Calculated properties

[DFT (r2SCAN)] Sb at the Σ13 (510) symmetric tilt grain boundary about [001] in bcc Mo, substituting for Mo 2.2 Å from the boundary plane, one solute atom per 0.76 nm² (remark: this method missed its lab check): solute binding energy relative to a substitutional site in bulk Mo, negative if bound = -0.86 eV